Task: estimate the CCSD(T)//ωB97X-D3(BJ) result for the gas-phase dissociative electron attachment e⁻ + ScH2 → ScH⁻ + H (remark: not checked against measurements).
Answer: thermodynamic threshold energy at 0 K 1.99 eV

Q: What does ωB97M-V//ωB97X-D3(BJ) give for the gas-phase dissociative ionization e⁻ + InCl2(NHtBu) → InCl2⁺ + NHtBu + 2 e⁻ (remark: not checked against measurements)?
A: The thermodynamic threshold energy at 0 K is 10.84 eV.

Q: What does r2SCAN-D4//ωB97X-D3(BJ) give for the gas-phase dissociative ionization e⁻ + FeCpH(CO)2 → FeH(CO)2 + Cp⁺ + 2 e⁻ (remark: not checked against measurements; the double hybrid and the other functionals disagree; a ground state's spin is unsure)?
A: The thermodynamic threshold energy at 0 K is 12.82 eV.

Q: What does PBE0-D3(BJ)//ωB97X-D3(BJ) give for the gas-phase DEA pathway of AlH(CF$_{3}$) with AlH⁻ as the ionic fragment and CF$_{3}$ as the neutral fragment (remark: not checked against measurements)?
A: The thermodynamic threshold energy at 0 K is 1.56 eV.

Task: estimate the CCSD(T)//ωB97X-D3(BJ) result for the Cr(O)H$_{2}$⁻ + O dissociation channel of electron attachment to an isolated CrO$_{2}$H$_{2}$ molecule (remark: not checked against measurements; some of this molecule's thresholds have a large triples correction).
Answer: thermodynamic threshold energy at 0 K 3.45 eV

Q: What does B2GP-PLYP-D3(BJ)//ωB97X-D3(BJ) give for the gas-phase dissociative electron attachment e⁻ + HNMe2 → NMe2⁻ + H (parent molecule: dimethylamine) (remark: not checked against measurements)?
A: The thermodynamic threshold energy at 0 K is 3.40 eV.

Q: What does B2GP-PLYP-D3(BJ)//ωB97X-D3(BJ) give for the electron-induced dipolar dissociation of gaseous HfCl(NH$_{2}$)$_{3}$ into Cl⁻ and Hf(NH$_{2}$)$_{3}$⁺ (remark: not checked against measurements)?
A: The thermodynamic threshold energy at 0 K is 7.81 eV.

Q: What does r2SCAN-D4//ωB97X-D3(BJ) give for the gas-phase reaction e + Co(SiCl$_{3}$)(CO) → CO⁺ + Co(SiCl$_{3}$) + 2e (remark: not checked against measurements)?
A: The thermodynamic threshold energy at 0 K is 15.61 eV.

Q: What does r2SCAN-D4//ωB97X-D3(BJ) give for the gas-phase dissociative electron attachment e⁻ + MoO2S → MoOS + O⁻ (remark: not checked against measurements)?
A: The thermodynamic threshold energy at 0 K is 4.53 eV.

Task: estimate the CCSD(T)//ωB97X-D3(BJ) result for the gas-phase dissociative electron attachment e⁻ + PtBr(CO)2 → Pt(CO)2 + Br⁻ (remark: not checked against measurements).
Answer: thermodynamic threshold energy at 0 K -1.75 eV

Task: estimate the B2GP-PLYP-D3(BJ)//ωB97X-D3(BJ) result for the gas-phase ion-pair formation e⁻ + AlH2(OMe) → AlH2⁺ + OCH3⁻ + e⁻ (remark: not checked against measurements).
Answer: thermodynamic threshold energy at 0 K 10.52 eV

Q: What does r2SCAN-D4//ωB97X-D3(BJ) give for the reaction HfF(OH)$_{2}$(g) + e⁻ → HfF(OH)(g) + OH⁻(g) (remark: not checked against measurements)?
A: The thermodynamic threshold energy at 0 K is 4.05 eV.

Q: What does r2SCAN-D4//ωB97X-D3(BJ) give for the gas-phase dissociative electron attachment e⁻ + n-C4F9 → C2F5 + C2F4⁻ (parent molecule: nonafluorobutyl radical) (remark: not checked against measurements)?
A: The thermodynamic threshold energy at 0 K is 1.47 eV.

Q: What does ωB97M-V//ωB97X-D3(BJ) give for the reaction CHF$_{2}$CF$_{2}$CHF$_{2}$(g) + e⁻ → CHF$_{2}$CF$_{2}$(g) + CHF$_{2}$⁻(g) (parent molecule: 1,1,2,2,3,3-hexafluoropropane) (remark: not checked against measurements)?
A: The thermodynamic threshold energy at 0 K is 3.23 eV.

Task: estimate the PBE0-D3(BJ)//ωB97X-D3(BJ) result for the gas-phase dissociative electron attachment e⁻ + AcOtBu → (CH3)3COCO⁻ + CH3 (parent molecule: tert-butyl acetate) (remark: not checked against measurements).
Answer: thermodynamic threshold energy at 0 K 2.84 eV

Q: What does r2SCAN-D4//ωB97X-D3(BJ) give for the reaction TiCl$_{2}$Br$_{2}$(g) + e⁻ → TiCl$_{2}$Br⁺(g) + Br(g) + 2e⁻ (remark: not checked against measurements)?
A: The thermodynamic threshold energy at 0 K is 12.08 eV.